First-principles data

- GaAl3O6 (Pna21, orthorhombic): DFT (r2SCAN) density 4.45 g cm⁻³, E_compound − E_competing phases 20 meV per atom, cohesive energy 6.05 eV atom⁻¹
- CsMg4B3N6 (C2/m, monoclinic): DFT (r2SCAN) density 2.75 g cm⁻³, E_compound − E_competing phases 52 meV per atom, cohesive energy 4.90 eV atom⁻¹
- Fe3CoAs8 (P2/m, monoclinic): DFT (r2SCAN) density 7.48 g cm⁻³, E_compound − E_competing phases 6 meV per atom, cohesive energy 3.65 eV atom⁻¹, DOS at the Fermi level 0.12 per eV per atom
- TiNbGaGe3 (C2): DFT (r2SCAN) density 7.39 g cm⁻³, cohesive energy 4.64 eV atom⁻¹, DOS at the Fermi level 0.316 per eV per atom
- NiIrPd6 (Fm-3m, cubic): DFT (r2SCAN) density 12.83 g cm⁻³, cohesive energy 4.47 eV atom⁻¹
- Sm5TlSi2 (I4/mcm, tetragonal): r²SCAN+rVV10 density 7.77 g cm⁻³, E_compound − E_competing phases -20 meV per atom, DOS at the Fermi level 0.80 per eV per atom
- ThCu2As2 (P-3m1): DFT (r2SCAN) density 8.54 g cm⁻³, E_compound − E_competing phases 18 meV per atom, cohesive energy 4.64 eV atom⁻¹
- Sc8ThN9 (I4/mmm, tetragonal): DFT (PBEsol) density 5.53 g cm⁻³, E_compound − E_competing phases 74 meV per atom, DOS at the Fermi level 0.11 per eV per atom